Calculated properties

## ordered Hf<sub>0.75</sub>Ti<sub>0.25</sub>S<sub>2</sub> (P2/m, No. 10)
WC results
directionally averaged hole effective mass (harmonic mean): 0.566 m_e

## yttrium oxide (P2<sub>1</sub>/m, No. 11), (010) in-plane biaxial strain of +1.5%
r²SCAN results
directionally averaged hole effective mass (harmonic mean): 1.278 m_e
strain energy: 6.143 meV atom⁻¹
average of the two in-plane principal stresses (tension taken as positive): 4.957 GPa

## Hf<sub>2</sub>ZrSiO<sub>8</sub> (R3m, No. 160)
PBE results
remark: doubtful
directionally averaged hole effective mass (harmonic mean): 1.418 m_e

## ordered Zr<sub>0.5</sub>Ti<sub>0.5</sub>O<sub>2</sub> (Pc, No. 7), (010) in-plane biaxial strain of -3.6%
SCAN results
directionally averaged hole effective mass (harmonic mean): 1.562 m_e

## Rb<sub>4</sub>SeS<sub>4</sub> (P-43m, No. 215)
revTPSS results
directionally averaged hole effective mass (harmonic mean): 6.223 m_e

## CuMoP<sub>2</sub>S<sub>6</sub> (C2, No. 5)
rev-vdW-DF2 results
remark: doubtful: the gap is so narrow that the bands may be inverted
directionally averaged hole effective mass (harmonic mean): 1.609 m_e

## Ge3Si7 (R3m)
GFN1-xTB (tight binding) results
remark: doubtful: the gap is so narrow that the bands may be inverted
directionally averaged hole effective mass (harmonic mean): 0.214 m_e

## ordered W<sub>0.5</sub>Mo<sub>0.5</sub>S<sub>1.25</sub>Se<sub>0.75</sub> (Cm, No. 8), sheared by +6.75% between the [001] and [010] axes
LDA results
directionally averaged hole effective mass (harmonic mean): 0.758 m_e

## Bi2FeAlO6 (R-3), +1% biaxial strain in the (0001) plane
LDA+U results
directionally averaged hole effective mass (harmonic mean): 1.098 m_e
highest spin moment of any atom: 4.199 μB
strain energy: 2.612 meV atom⁻¹
average of the two in-plane principal stresses (tension taken as positive): 3.690 GPa

## ScGa<sub>3</sub>O<sub>6</sub> (Cm, No. 8), +3% (001) biaxial strain, out-of-plane dimension fixed
PBEsol results
remark: doubtful
directionally averaged hole effective mass (harmonic mean): 1.050 m_e

## InAlO<sub>3</sub> (I4/mcm, No. 140)
PBE results
remark: doubtful
directionally averaged hole effective mass (harmonic mean): 2.433 m_e

## defect chalcopyrite HgGa2Se4 (I-4), -3% biaxial strain in the (110) plane, other dimensions held
r²SCAN results
directionally averaged hole effective mass (harmonic mean): 0.274 m_e
strain energy: 15.31 meV atom⁻¹
average of the two in-plane principal stresses (tension taken as positive): -3.236 GPa